{"formula": "TlCaI3", "sg": "P21/m", "case": "ultrathin sheet, 2-layer stack", "xc": "rVV10", "electron affinity [eV]": 2.95}
{"formula": "LaSeCl(100) surface", "sg": "Pnma", "case": "7.5 Å thick film", "xc": "r2SCAN meta-GGA", "electron affinity [eV]": 3.88}
{"formula": "Mg2TaN3", "sg": "C2/c", "case": "(110) surface, 9.9 Å film", "xc": "vdW-DF-C09", "electron affinity [eV]": 2.30}
{"formula": "UCs2Br6(111) surface", "sg": "Fm-3m", "case": "12.7 Å thick film", "xc": "MGGAC", "electron affinity [eV]": 4.31}
{"formula": "Hg3S2Te", "sg": "Cc", "case": "(010) surface, 13.0 Å film", "xc": "DFT (PBEsol)", "electron affinity [eV]": 4.84}
{"formula": "Mg2SeI2", "sg": "R-3m", "case": "ultrathin sheet, 3-layer stack", "xc": "HSE12", "electron affinity [eV]": 3.15}
{"formula": "CaHI", "sg": "P4/nmm", "case": "ultrathin sheet, 3-layer stack", "xc": "TASK", "electron affinity [eV]": 1.79}
{"formula": "MgTe2(010) surface", "sg": "Pnnm", "case": "10.6 Å thick film", "xc": "DFT (PBEsol)", "electron affinity [eV]": 4.12}
{"formula": "Al2CaO4(010) surface", "sg": "P21/m", "case": "5.7 Å thick film", "xc": "r2SCAN meta-GGA", "electron affinity [eV]": 1.20}
{"formula": "Ga6Te3SeS2", "sg": "Cm", "case": "ultrathin sheet, 1 monolayer", "xc": "DFT-LDA", "remark": "doubtful", "electron affinity [eV]": 3.94}
{"formula": "Hg2NaKBr6(11-20) surface", "sg": "R-3", "case": "7.1 Å thick film", "xc": "DFT (PBEsol)", "electron affinity [eV]": 4.12}
{"formula": "MgCu2SiS2Se2", "sg": "Fmm2", "case": "(110) surface, 8.3 Å film", "xc": "N12-SX", "electron affinity [eV]": 4.06}
{"formula": "Al2O3", "sg": "P63/mmc", "case": "(10-10) surface, 10.5 Å film", "xc": "HSE06 hybrid DFT", "electron affinity [eV]": 2.94, "measured": "Al2O3 (amorphous): electron affinity 3 eV"}
{"formula": "In6P5As", "sg": "C2", "case": "(100) surface, 18.8 Å film", "xc": "HSE06 hybrid DFT", "electron affinity [eV]": 4.03}
{"formula": "Sb2SSe2", "sg": "R-3m", "case": "ultrathin sheet, 1 monolayer", "xc": "HSE06+D3", "electron affinity [eV]": 4.73}
{"formula": "SnSrS2(010) surface", "sg": "P21/m", "case": "10.4 Å thick film", "xc": "PBEsol+D3(BJ)", "electron affinity [eV]": 2.98}
{"formula": "ZrSHCl", "sg": "R3m", "case": "sheet, 1 layer", "xc": "r²SCAN+D3(BJ)", "remark": "doubtful", "electron affinity [eV]": 4.51}
{"formula": "Al2SiSe(110) surface", "sg": "I-42d", "case": "8.0 Å thick film", "xc": "DFT-LDA", "electron affinity [eV]": 4.46}
{"formula": "LaAuO", "sg": "R-3m", "case": "(11-20) surface, 8.1 Å film", "xc": "r²SCAN+D3(BJ)-ATM", "electron affinity [eV]": 2.65}
{"formula": "Al2GaP3(110) surface", "sg": "Cmc21", "case": "7.6 Å thick film", "xc": "HISS+SOC", "electron affinity [eV]": 3.58}
{"formula": "Ca2ScBiO6", "sg": "P21/c", "case": "(010) surface, 5.8 Å film", "xc": "MS1", "electron affinity [eV]": 3.70}
{"formula": "GaAl3BAs5", "sg": "R3m", "case": "(11-20) surface, 7.8 Å film", "xc": "DFT (PBEsol)", "electron affinity [eV]": 4.33}
{"formula": "Si2Se", "case": "selenium-site bismuth in a sheet, sublattice concentration 1/16", "xc": "HISS", "remark": "doubtful", "electron affinity [eV]": 4.49}
{"formula": "SnAg2BeS4(100) surface", "sg": "I-4", "case": "5.6 Å thick film", "xc": "DFT (PBEsol)", "electron affinity [eV]": 3.74}